DFT results

1. bare Ru(0001), HfCl4 adsorbed on a full inhibitor layer of (dimethylamino)trimethylsilane (bound by SiMe3(NMe2) → SiC5H14N* + ½ H2; 1.9 per nm²), 1.57 nm² cell, gas at 10 Pa: transition-state theory on optB88-vdW//r2SCAN+rVV10 (remark: not checked against measurements; it binds more strongly between the inhibitors; rates may be too high at low temperature; with estimated vibrations) log10(equilibrium coverage) of the molecularly adsorbed species at 250 °C, as a fraction of sites and with reactions neglected -8.5
2. clean TiN(100) surface, tricarbonyl(trimethylenemethane)ruthenium adsorbed on a full inhibitor layer of N,N-dimethylaniline (bound by PhNMe2 → C8H10N* + ½ H2; 2.2 per nm²), less one molecule per cell,, cell footprint 1.78 nm², gas pressure set to 10 Pa: transition-state theory on rev-vdW-DF2//r2SCAN+rVV10 (remark: not checked against measurements; its electronic state is in doubt; with estimated vibrations) log10(equilibrium coverage) of the molecularly adsorbed species at 250 °C, as a fraction of sites and with reactions neglected -7.3
3. amorphous SiO<sub>2</sub> surface with an OH density of 4.1 nm⁻², tricarbonyl(cycloheptatriene)molybdenum adsorbed on a full inhibitor layer of bis(dimethylamino)dimethylsilane (bound by SiMe2(NMe2)2 + H* → SiC4H12N* + C2H7N; 2.1 per nm²), less one molecule per cell,, cell footprint 1.45 nm², gas pressure set to 10 Pa: transition-state theory on r2SCAN+rVV10 (remark: not checked against measurements; one patch of a glass that a learned potential made; the reference layer relaxed to a lower form; the slab has a lower form; with estimated vibrations) log10(equilibrium coverage) of the molecularly adsorbed species at 250 °C, as a fraction of sites and with reactions neglected -7.1
4. bare W(110), Mo(CO)6 adsorbed on a full inhibitor layer of trichloro(propyl)silane (bound by Si(nPr)Cl3 → SiC3H7* + 3 Cl*; 1.3 per nm²), less one molecule per cell,, 1.48 nm² cell, gas at 10 Pa: transition-state theory on rev-vdW-DF2//r2SCAN+rVV10 (remark: not checked against measurements; the adsorbed molecule has taken so much charge that it has all but reacted; with estimated vibrations) log10(equilibrium coverage) of the molecularly adsorbed species at 250 °C, as a fraction of sites and with reactions neglected 0.0